Calculated properties

According to r²SCAN, Y6GeP2S3 (C2/m, #12) has a states at the Fermi level per eV per atom of its element (Y 4d) of 0.40, a states at the Fermi level per eV per atom of its element (Ge 4s) of 0.002, a states at the Fermi level per eV per atom of its element (Ge 4p) of 0.14, a states at the Fermi level per eV per atom of its element (P 3p) of 0.065 and a states at the Fermi level per eV per atom of its element (S 3p) of 0.056.

At the r²SCAN level, D024 Pd3Zr shows a plasma frequency of 2.94 eV, a rms Fermi velocity of 5.21 ×10⁵ m/s, a resistivity times mean free path of 33.8 ×10⁻¹⁶ Ω m², a lowest plasma frequency of 2.78 eV, a highest plasma frequency of 3.24 eV and a resistivity times mean free path along best axis of 24.7 ×10⁻¹⁶ Ω m².

According to r2SCAN+rVV10, ZnLaSb (P3m1, #156) has a reflectance (450 nm) of 41 %, a reflectance (550 nm) of 43 %, a reflectance (633 nm) of 48 % and a reflectance (650 nm) of 49 %.

At the r²SCAN level, ScBiNa2S4 (P2/m, #10) shows an electron mass (along b) of 0.48 m_e, an electron mass (along [101]) of 1.4 m_e and an electron mass (at 3° from [10−1]) of 16 m_e.

According to r²SCAN, TiNi2Pt9 (P4/mmm) has a sizes of spin moments (with spin-orbit coupling, Ni) of 0.98 μB.

According to r²SCAN, CsAlH2 (Cmcm) has an electron mass (along c) of 0.13 m_e, an electron mass (along a) of 0.66 m_e and an electron mass (along b) of 2.2 m_e.

At the r2SCAN+rVV10 shifted to the HSE06 gap level, MgCaSrSbAs (Cmc21, #36) shows a refractive index at long wavelengths of 2.88, an electronic permittivity of 8.30, a refractive index at 589 nm of 3.47, a birefringence at long wavelengths of 0.024, a birefringence at 589 nm of 0.122 and an onset of direct absorption at 1 per μm of 1.77 eV.

According to r²SCAN, TiMnGa4 (P4/mmm) has a quadrupole coupling size (Mn) of 48.6 MHz, a highest NQR line (Mn) of 14.6 MHz, a field gradient Vzz (Ga) of 15.2 ×10²¹ V/m², a field gradient's asymmetry (Ga) of 0.68, a quadrupole coupling size (Ga) of 62.8 MHz and a highest NQR line (Ga) of 33.7 MHz.

At the r²SCAN level, Au5PtSr6 (Cmmm, #65) shows an absorption of a small sphere in water (400 to 700 nm) of 29 μm²/μm³ and an absorption of a small sphere in water (700 to 1350 nm) of 15 μm²/μm³.

At the HSE06 level, MnCu2O5 (P-1, #2) shows a sizes of the largest moments within atomic spheres (Mn) of 1.51 μB, a sizes of the largest moments within atomic spheres (Cu) of 1.01 μB and a sizes of the largest moments within atomic spheres (O) of 0.26 μB.

At the r²SCAN level, Ca2PdGa3 (Cm) shows an absorption of a small sphere in water (400 to 700 nm) of 17 μm²/μm³ and an absorption of a small sphere in water (700 to 1350 nm) of 5.2 μm²/μm³.

According to r²SCAN, Zn3Zr (Pmmn, #59) has an interband ε2 (0.5 eV) of 57, an interband ε2 (0.75 eV) of 38, an interband ε2 (1 eV) of 23, an interband ε2 (1.25 eV) of 22, an interband ε2 (1.5 eV) of 20 and an interband ε2 (2 eV) of 13.